Calculated properties

* beta-Si3N4, Al-vacancy pair (Al_Si–V_N), N site with 3 Si ligands, mean bond length 1.73 Å, net spin moment 0 μB when the charge is +2 and 1 μB when it is +1: HSE06 hybrid DFT (remark: one charge is never the lowest (negative U); such barriers missed their lab check, and real ones can be far lower) Marcus barrier for conduction-band electron capture by the +2 charge state 0.65 eV, classical activation energy for hole capture at charge +1, from the CC diagram 0.03 eV, hole capture barrier from Marcus theory (initial charge state +1) 0.05 eV
* a-In–Ga–Zn–O with cation ratio In:Ga:Zn = 4:1:1, O atom (bonded to 4 In; 3.94 Å from the defect) at an O vacancy with one H 4.0 Å away (charge -1; as H on metal; the missing O was bonded to 4 In; the metals nearest to the vacant site are In at 1.7 Å, In at 1.9 Å, In at 2.0 Å, Zn at 3.7 Å and Ga at 3.8 Å): HSE06 on r2SCAN geometries (remark: such values missed their lab check; a learned potential made the glass; metals trap two of the electrons, and in HSE06 such forms are almost never as stable as charge +1) ¹⁷O quadrupole coupling C_Q (eQV_zz/h) -1.88 MHz
* cubic In2O3, Si-O pair (Si_In–O_i), charge -1, C1 symmetry, further mode above the host's phonon bands: the only one, largest on an O with 3 In as neighbours: r2SCAN meta-GGA (remark: further local modes may be missing) ω_harm 691 cm⁻¹
* Mg cluster with 2 atoms on Cu(100), lowest-energy structure lying parallel to the surface: r2SCAN+rVV10 shortest Mg-Mg internuclear distance in the cluster 3.42 Å, shortest interatomic distance to Cu in the surface 2.55 Å, overall charge state of the cluster from Bader charge analysis 2.19 e, sum of the Hirshfeld spin moments of the cluster atoms 0.0 μ_B, E_adh (vs. isolated cluster at its as-adsorbed geometry, positive if bound) 4.08 eV
* atomic I on Si-terminated tetragonal WSi2(112) with 4.0 N(CH3)2 per nm² preadsorbed, supercell area of 1.24 nm²: optB88-vdW//rev-vdW-DF2 (remark: the same calculation in rev-vdW-DF2 missed its lab check on clean surfaces) ΔE_ads (negative for stable adsorption) -2.58 eV, change in adsorption energy relative to the clean surface (positive = weaker binding) 0.18 eV
* bare Ta(110), ordered monolayer of the thiol C12H10S (R-SH → RS* + ½ H2, R = biphenyl-4-yl), 5.21 molecules per nm², 2 per cell: optB88-vdW on rev-vdW-DF2 geometries (remark: this kind of calculation missed its lab check; such changes were mostly too negative; noisy by about 0.05 eV) change in work function after coating (Δφ) -2.07 eV
* Al2O3/As-terminated GaAs(001), As atom (bonded to 2 Ga at 2.40 to 2.42 Å and 1 Al at 2.68 Å; 0.0 Å from the defect's centre; 0.7 Å into the GaAs from the interface) at an As dangling bond (backed by two Ga and one Al) (charge -1; 0.7 Å into the GaAs from the interface) in a stack: HSE06 ΔSCF (remark: atoms' shifts narrowly missed their lab check; one small model of the interface) As 3d core-level shift relative to the mean binding energy inside defect-free GaAs -1.10 eV
* La,Si-codoped polar orthorhombic (Pca2_1) HfO2 with La on 12.5% and Si on 6.25% of the cation sites and compensating vacancies on 3.12% of the O sites, 0 GPa, Hf26La4Si2O62 quasirandom supercell, single configuration: HSE06 hybrid DFT (remark: not checked against measurements) mean high-frequency relative permittivity 4.25
* zinc-blende GaP [F-43m], vacancy of Ga next to interstitial H, charge 0, spin 1, about C3v symmetry, nucleus: Ga with 4 P at 2.34 to 2.37 Å, 2.34 Å from the atom with the most spin, mean of 3 alike: HSE06 hybrid DFT Voronoi spin population of the atom 0.003 electrons, integrated s spin density inside the atomic PAW sphere -0.003 electrons, l = 1 component of the spin population in the atom's PAW sphere -0.004 electrons, d-orbital spin population in the atom's PAW sphere 0.007 electrons
* indium gallium oxide (amorphous, 1 In per 1 Ga), In atom (bonded to 6 O; 2.34 Å from the defect) at an O vacancy (charge 0; the missing O was bonded to 1 In and 2 Ga; nearest metals Ga at 1.5 Å, Ga at 1.7 Å, In at 2.3 Å, In at 3.5 Å and In at 3.6 Å): LAK on r2SCAN geometries (remark: such values missed their lab check, which had only other elements; a learned potential made the glass) quadrupole coupling constant C_Q of ¹¹⁵In 328 MHz
* α-cristobalite SiO2(101) with 4.9 single silanols per nm², reaction O-AlH2(NEtMe2)* + H2O → O-AlH(OH)(NEtMe2)* + H2 (co-reactant's ligand exchange; following O-H* + AlH3(NEtMe2) → O-AlH2(NEtMe2)* + H2; the grafted Al is bonded to one O of the surface), 1.63 nm² cell: r2SCAN+rVV10 saddle-point imaginary-mode frequency (lower bound) 395 cm⁻¹
* TiI4 on Si-terminated C54 TiSi2(111) with preadsorbed CH3 (8.8 nm⁻²), supercell area of 1.36 nm²: r2SCAN+rVV10//rev-vdW-DF2 (remark: the same calculation in rev-vdW-DF2 missed its lab check on clean surfaces; the surface itself rearranges; an adsorbed state may be short-lived; may include a further rebuilding of the surface; it binds differently on the clean surface) change in adsorption energy relative to the clean surface (positive = weaker binding) 0.74 eV
* ordinary Si-O bond near the interface of Si4O5N2 with Si(001), 1.4 Å into the amorphous Si4O5N2 from interface 1, total charge 0, reaction: among the atoms of Si-O + HF, a step that breaks F-H and forms Si-F and O-H: HISS + transition-state theory with a kT/h prefactor (remark: one path at one site in one model; a more direct path may be much lower; not checked against measurements) log10(k_f/s⁻¹) with zero-point energy correction at 125 °C -9.1, log10(k_f/s⁻¹) with zero-point energy correction at 400 °C 0.1, common logarithm of the zero-point-corrected back-reaction rate in s⁻¹ at 125 °C -2.9, common logarithm of the zero-point-corrected back-reaction rate in s⁻¹ at 400 °C 3.8
* amorphous HfF4, ligand transfer F* + SnCl4 → Cl* + SnFCl3, which hands Cl to a top Hf atom (originally bonded to 6 F), 1.39 nm² cell: r2SCAN+rVV10 (remark: one site of one small amorphous model) length of the newly formed Cl-Hf bond in the product 2.32 Å
* Si(111) fully capped with H on top Si sites, 5.2 nm⁻² of which have been exchanged for Cl, one impact of a neutral 50 eV Ar atom, incident along the surface normal, aim point 0.1 Å from the topmost Si, trajectory 0.10 Å from H (1.5 Å above the top) and 0.10 Å from a top Si, T = 0 K, depth measured down from the topmost host atom (negative above): r2SCAN molecular dynamics (remark: one trajectory, not a mean) PE gain (t = 0.8 fs) -0.02 eV, PE gain (t = 5 fs) 0.08 eV, PE gain (t = 9.2 fs) 1.00 eV, PE gain (t = 13.4 fs) 5.37 eV, PE gain (t = 17.3 fs) 12.64 eV, PE gain (t = 18.2 fs) 10.80 eV
* β-Ga2O3, F-Fe pair (F_O–Fe_Ga), charge +1, spin 5/2, on the O site with 3 Ga at a mean 1.91 Å and the Ga site with 6 O at a mean 2.00 Å, about C1 symmetry, nucleus: Fe with 5 O at 1.93 to 2.10 Å and 1 F at 2.19 Å, part of the defect and with the most spin: PBEsol on HSE06 geometries Voronoi spin population of the atom 4.052 electrons
* Si–O bond cleavage in Si(OH)3-OSi(OSiH3)3 (a cluster model of SiO2) by H3PO4 in aqueous solution, 3 additional explicit H₂O, etchant at 1 mol L⁻¹, associative reaction path: ωB97M-V/SMD//B3LYP-D4 (remark: this method missed its lab check) electronic energy ΔE of the prereaction complex referenced to the free reactants -62.4 kJ/mol, ΔE_elec of TS1 (Si-O formation) vs. separated reactants -28.3 kJ/mol, electronic energy change from the separated reactants to the first intermediate (adduct) -29.3 kJ/mol, ΔE(TS2, H transfer) relative to separated reactants -14.4 kJ/mol, E_el(INT2, adduct) − E_el(separated reactants) -21.2 kJ/mol, third-step (Si–O bond scission) transition-state electronic energy relative to the reactants at infinite separation -12.3 kJ/mol
* m-ZrO2, C-N pair (C_O–N_O), charge 0, spin 1/2, on the O site with 4 Zr at a mean 2.21 Å and the O site with 3 Zr at a mean 2.09 Å, about C1 symmetry, nucleus: C with 1 N at 1.41 Å and 4 Zr at 2.13 to 2.46 Å, part of the defect, 1.41 Å from the atom with the most spin: HSE06 hybrid DFT (remark: this charge is never the stable one) carbon-13 contact hyperfine coupling 4.98 MHz, b(¹³C) (where A∥ = a + 2b) 30.4 MHz, Voronoi spin population of the atom 0.356 electrons, integrated s spin density inside the atomic PAW sphere 0.006 electrons, l = 1 component of the spin population in the atom's PAW sphere 0.155 electrons
* gallium zinc oxide (amorphous, 1 Ga per 1 Zn), Ga atom (with a share of the trapped electrons; neighbours O at 1.84, 1.91 and 2.04 Å; nearest metal Zn at 2.41 Å; 4.08 Å from the defect) at interstitial H (charge -1; as a hydroxyl; nearest metals Zn at 2.2 Å, Ga at 2.5 Å, Zn at 2.5 Å, Zn at 2.7 Å and Ga at 3.0 Å): LAK on r2SCAN geometries (remark: such values missed their lab check; a learned potential made the glass; metals trap two of the electrons) NQCC C_Q for Ga-71 -27.5 MHz, quadrupolar asymmetry 0.84
* cleavage of the Ti–N bond in Ti(OH)3-NHTi(OH)3 by HO2⁻ in aqueous solution, the O-O bond of the attacking HO2⁻ staying whole, Ti(OH)3-NHTi(OH)3 modelling oxidized Ti nitride surfaces, 3 additional explicit water molecules, 1 M etchant, pathway in which the metal first binds the incoming group: ωB97M-V/SMD//B3LYP-D4 (remark: this method missed its lab check; the metal has fewer neighbors than in many solids, so may react far more easily than its film; the metal may hold too few waters; ωB97M-V's barriers on metals are below measured ones; forms with a further bridge, which can be much lower, were left out) Gibbs free energy barrier at 25 °C (largest rise from the reactants or any preceding minimum) 24.7 kJ/mol, log10 k (Eyring, per bond, k in s⁻¹, 25 °C, 1 M etchant) 8.5
* a regular Ge-Ge bond near the interface of nitrided GeO2 on Ge(001), 0.1 Å into the amorphous GeO2 from interface 2, at a site bonded to 3 Ge + 1 O: HSE06 hybrid DFT (remark: one site in one model; a metastable level; not converged with the cell's size; this method missed its lab check) Fermi energy relative to the Ge VBM at which charge states -1 and -2 are equally stable 0.49 eV, trap level depth E_c − E_t for the -1/-2 transition, relative to E_c of germanium 0.17 eV, (-1/-2) charge transition level above the a-GeO2 VBM 3.84 eV, (-1/-2) charge transition level below the CBM of amorphous GeO2 1.35 eV
* Ru(cyclo[CH2CHCHCHCHCH])(C6H6)* → Ru(C6H6)* + cyclo[CH2CHCHCHCHCH]* on the Al/Ru-terminated RuAl(110) surface: rev-vdW-DF2 Ru-C bond length in the transition state (breaking bond) 2.75 Å, TS imaginary mode frequency with a frozen slab (absolute value) 55 cm⁻¹, net Bader charge of the adsorbate at the transition state -1.20 e, zero-point vibrational energy correction to the forward reaction barrier 0.03 eV
* (2×2)-O_fcc/Ir(111) at θ_O = 0.25, N atom (in C4H11NSi; bonded to 2 C and Si, and to Ir of the surface) of reacted SiH3(NEt2) (split into C4H11NSi (on Ir and O), OH (with O from the slab, with no bond to the surface) and H (on Ir)), surface coverage 0.98 nm⁻²: r2SCAN ΔSCF on r2SCAN+rVV10 geometries (remark: not checked against measurements; other products may be lower) core-level N 1s binding-energy shift (relative to N bonded to 2 C and Si in gaseous SiH3(NEt2), after adding the adsorbate-free surface's work function) 0.13 eV, initial-state part of the N 1s shift (relative to N bonded to 2 C and Si in gaseous SiH3(NEt2), after adding the adsorbate-free surface's work function) 2.99 eV, final-state (screening) part of the N 1s shift (relative to N bonded to 2 C and Si in gaseous SiH3(NEt2), after adding the adsorbate-free surface's work function) -2.86 eV
* initially bare GaAs(110), after adsorbing 3.0 Br per nm², removal of one surface atom as GaBr3(g), 1.35 nm² cell: HSE06//r2SCAN+rVV10 (remark: not checked against measurements; a rebuilt layer, which a real surface needn't reach; an upper bound) energy of removal at the most favourable site found, using surface ligands where any are needed 3.74 eV
* formation of Al(CH3)2 and CHF3 from AlH(CH3)2 and CF3 via gas-phase abstraction: PBE0-D3(BJ)//ωB97X-D3(BJ) (remark: the same calculation in ωB97M-V missed its lab check on activation energies) enthalpic barrier at 298 K from infinitely separated reactants along the doublet reaction path -2.5 kJ/mol
* clean In0.5Ga0.5As(110), O atom (bonded to H and C; donating an H bond to O) of intact adsorbed acetylacetone (enol), surface coverage 0.69 nm⁻²: PBEsol ΔSCF on r2SCAN+rVV10 geometries (remark: not checked against measurements; the alloy is an ordered stand-in; less sure, as electrons probably drifted into a level that the hole pulls down) O 1s CLS relative to the O bonded to H and C in gas-phase acetylacetone (Hacac) -0.29 eV
* surface reaction CH3CH(CH3)O_ads → CH3C(CH3)O_ads + H_ads on single-crystal Co(0001): rev-vdW-DF2 (remark: this method missed its lab check) E_TS − E_IS, with the adsorbed reactant as initial state 0.87 eV
* Al2O3 on (0001) GaN, O atom (bonded to 3 Al at 1.72 to 1.87 Å; 3.0 Å from the defect's centre; 2.9 Å into the amorphous Al2O3 from the interface at the Ga face (0001) of GaN) at interstitial H (charge -1; 4.2 Å into the amorphous Al2O3 from the interface at the Ga face (0001) of GaN) in a stack: HSE06 ΔSCF (remark: atoms' shifts narrowly missed their lab check; one small model of the interface; the glass has partly ordered) core-level shift (CLS) of O 1s from its mean binding energy inside the pristine (defect-free) amorphous Al2O3 -1.14 eV
* polar orthorhombic (Pca21) ZrO2 with La on 9.38% of the cation sites and V on 9.38% of the cation sites, stress-free, one quasi-random Zr26La3V3O64 cell, single domain, axis 1 the long one and 3 along the polarization as counted from fluorite: r2SCAN meta-GGA (remark: not checked against measurements; the polar phase is strongly distorted; uncertain, as one strain is very soft) piezoelectric coefficient d33 -6.7 pm/V, piezoelectric coefficient d31 -29.1 pm/V, piezoelectric coefficient d32 -3.8 pm/V, piezoelectric coefficient d15 -28.4 pm/V, piezoelectric coefficient d24 21.2 pm/V
* 3C-SiC, Ni interstitial, q = +1, 1 unpaired spin, defect density 1e20 cm⁻³, without phonon-carrier scattering: HSE06 (partly with r2SCAN force constants) + T-matrix and Boltzmann transport (remark: the same calculation in r2SCAN missed its lab check on dopants that give free carriers; the defect's scattering is probably a little low; leaves out scattering by the defect's spin or reorientation; may not be converged in the phonon mesh) phonon thermal conductivity at 200 K 284 W/m-K, phonon thermal conductivity at 400 K 174 W/m-K, phonon thermal conductivity at 600 K 127 W/m-K
* dissociation of adsorbed CpH into adsorbed Cp and H on the Al-terminated Ni2Al3(10-11) surface: optB88-vdW//rev-vdW-DF2 (remark: not checked against measurements) reaction energy at infinite separation of the adsorbed species -0.19 eV
* Mo [Im-3m], Cl-S pair (Cl on Mo's site and S on Mo's site), 108-site supercell, 4.49 Å apart, on lattice sites 4.46 Å apart, sharing 1 host neighbour: r2SCAN meta-GGA minimum S-Mo distance 2.56 Å, S off-site displacement 0.24 Å